thorium nitride bromide (P4/nmm), interstitial bromine / r²SCAN+rVV10 with HSE06 band edges / (1+/0) thermodynamic transition level above the valence band edge 0.53 eV / (1+/0) thermodynamic transition level below the conduction band edge 3.10 eV / (0/1−) thermodynamic transition level above the valence band edge 0.69 eV / (0/1−) thermodynamic transition level below the conduction band edge 2.94 eV
GaCa6N5 (P6_3/mcm), interstitial gallium / HSE06 / (3+/1+) thermodynamic transition level above the valence band edge 0.77 eV / (3+/1+) thermodynamic transition level below the conduction band edge 0.87 eV
InGaZnO4 (P2/m), Hf on In's site next to a vacancy of Zn, an ordered alloy / r2SCAN (remark: the host may rearrange around Hf_In–v_Zn(+1)) / (1+/1−) thermodynamic transition level above the valence band edge 0.01 eV
α-potassium acid fluoride, interstitial copper / DD-RSH-CAM (remark: further charges may be stable) / (0/1−) thermodynamic transition level above the valence band edge 11.12 eV / (0/1−) thermodynamic transition level below the conduction band edge 2.91 eV
SmLi3Sb2 (P-3m1), vacancy on the lithium sublattice, 1a (0, 0, 0) / HSE06 (remark: 4f levels left out) / (0/1−) thermodynamic transition level above the valence band edge 0.00 eV / (0/1−) thermodynamic transition level below the conduction band edge 0.07 eV
germanium(II) sulfide (P2_1/m), phosphorus-for-sulfur substitution / r²SCAN+rVV10 with HSE06 band edges (remark: The perfect crystal gains by a distortion that a defect or a carrier set off in another calculation, so it is probably unstable at 0 K, and these numbers are for the undistorted form) / (0/1−) thermodynamic transition level above the valence band edge 0.01 eV / (0/1−) thermodynamic transition level below the conduction band edge 0.46 eV
Sc3GaO6 (R-3), interstitial O / HSE06 (remark: further charges may be stable) / (1+/0) thermodynamic transition level above the valence band edge 0.94 eV / (1+/0) thermodynamic transition level below the conduction band edge 5.32 eV / (0/2−) thermodynamic transition level above the valence band edge 2.90 eV / (0/2−) thermodynamic transition level below the conduction band edge 3.36 eV
Ba3P6O6N8 (P-3), carbon-for-oxygen substitution / HSE06 (remark: further charges may be stable) / (1+/0) thermodynamic transition level above the valence band edge 1.52 eV / (1+/0) thermodynamic transition level below the conduction band edge 4.50 eV / (0/1−) thermodynamic transition level above the valence band edge 2.74 eV / (0/1−) thermodynamic transition level below the conduction band edge 3.29 eV / (1−/2−) thermodynamic transition level above the valence band edge 3.56 eV / (1−/2−) thermodynamic transition level below the conduction band edge 2.46 eV